[transition-state theory on rev-vdW-DF2//r2SCAN+rVV10] amorphous Ta2O5 with 4.7 OH per nm², 3-hexyne adsorbed, 1.27 nm² cell (remark: not checked against measurements; one patch of a glass that a learned potential made; the slab has a lower form): Arrhenius activation energy of molecular desorption at 250 °C = 0.77 eV, log10 of the rate coefficient for molecular desorption in s⁻¹ at 150 °C = 7.9, log10 of the rate coefficient for molecular desorption in s⁻¹ at 250 °C = 9.7, log10 of the rate coefficient for molecular desorption in s⁻¹ at 350 °C = 10.9, log10 of the rate coefficient for molecular desorption in s⁻¹ at 450 °C = 11.7
[r2SCAN on HSE06 geometries] low quartz (silicon dioxide), P-P pair (P_Si–P_Si), charge +1, spin 1/2, about C1 symmetry, nucleus: O with 1 P at 1.57 Å and 1 Si at 1.65 Å, 1.57 Å from the atom with the most spin (remark: this charge is never the stable one): ¹⁷O nuclear quadrupole coupling e²Qq/h = -7.46 MHz, net unpaired spin inside the atomic Voronoi polyhedron = 0.039 electrons
[r2SCAN+rVV10] a-C:H network whose H atomic fraction is 36% (represented by C96H54), one NO molecule, guest at the transition state, in the ring of 17 C forming one cell's bottleneck, centered 1.46 Å from the nearest atom of the guest-free glass, with a closest N–H contact of 1.98 Å (remark: the glass is a bond-switching model; the search can miss sites where the gas takes an electron or reacts; a lower path may be missing): net molecular charge (Bader) = -0.20 e, retained fraction of the free molecule's spin moment, m/m_free = 0.92, internuclear distance of the molecule's bond = 1.181 Å, maximum displacement d_max of any glass atom = 0.63 Å, glass strain energy = 0.64 eV
[r2SCAN molecular dynamics] a-Si3N4 with F and NH (rearranged structure), recoil ejection of N from the surface, PKA: N with 3 N–Si bonds to the surface, depth from topmost atom: 1.35 Å, E_PKA = 11.16 eV, direction: outward normal, cell: 1.16 nm², temperature: 0 K, one trajectory (remark: a learned potential made the glass): potential energy gain after 4.48 fs = 2.05 eV, potential energy gain after 9.86 fs = 5.95 eV, potential energy gain after 17.83 fs = 8.56 eV, potential energy gain after 28.33 fs = 9.34 eV, potential energy gain after 44.83 fs = 9.46 eV
[r2SCAN+rVV10//rev-vdW-DF2] CH3C(C)CH2* → CH2CC* + CH3* on Al-terminated RuAl(100) (remark: the same calculation in rev-vdW-DF2 missed its lab check; a stray imaginary mode, so a lower structure may lie near): ETS − EIS, with the adsorbed reactant as initial state = 1.42 eV
[B2GP-PLYP-D3(BJ)//ωB97X-D3(BJ)] gas-phase dissociative ionization e⁻ + WF5(NEtMe) → WF4(NEtMe)⁺ + F + 2 e⁻ (remark: not checked against measurements): 0 K thermochemical limit for the reaction = 12.10 eV
[DFT (r2SCAN)] low-density a-InGaZnO4 model with ρ = 5.53 g·cm⁻³, H atom (of a hydroxyl; nearest O at 0.984 and 1.82 Å; its O has Ga at 1.87 Å (which has 3 O), In at 2.18 Å (5 O)) at an O vacancy holding two H (charge +2; as one H on metal and a hydroxyl; the missing O was bonded to 3 In and 1 Ga; nearest metals Ga at 1.9 Å, In at 2.3 Å, In at 2.4 Å, In at 2.6 Å and In at 3.5 Å) (remark: such values missed their lab check, which had only other elements; a learned potential made the glass; includes a lasting rearrangement of the glass): electric quadrupole coupling constant C_Q of the ²H nucleus = 0.237 MHz, electric-field-gradient (EFG) asymmetry η = 0.10
[hybrid DFT (HSE06)] an O vacancy near the interface of amorphous Al2O3 on amorphous SiO2, 2.1 Å into the amorphous Al2O3 from interface 1, at a site bonded to 3 Al (remark: one site in one model; this method missed its lab check): isotropic 27Al hyperfine splitting constant of the atom bearing the most spin density, in the +1 charge state = 713.1 MHz